At the rev-vdW-DF2 with HSE06 band edges level, an interstitial Cr atom in α-Ga$_{2}$O$_{3}$ (with the pure elements as reservoirs) (remark: a lower state may be missing; an unsure finite-size correction; not checked against measurements) shows a formation energy with Fermi level in mid gap of -0.52 eV and a most stable charge with Fermi level in mid gap of 3 e.

At the ωB97M-V//r2SCAN+rVV10 level, the reaction O-H* + HfCp(NMe2)3 → O-Hf(C5H5)(NMe2)2* + HNMe2 (HfCp(NMe2)3 = (cyclopentadienyl)tris(dimethylamido)hafnium) at a full inhibitor layer of butyltrihydroxysilane (bound by Si(nBu)(OH)3 + H* → SiC4H11O2* + H2O; 2.8 per nm²), less one molecule per cell, on OH-terminated amorphous SiO$_{2}$ (4.1 OH nm⁻²) (1.45 nm² cell) (remark: not checked against measurements; one patch of a glass that a learned potential made; the slab has a lower form) shows a transition-state energy (relative to the separated reactants) of -1.38 eV, a shift of the transition-state energy by the inhibitor (inhibited less uninhibited surface, each at its best site) of 0.33 eV, a reaction energy (from the separated reactants to the adsorbed products) of -2.10 eV and a reaction energy (from the separated reactants to the separated products) of -1.16 eV.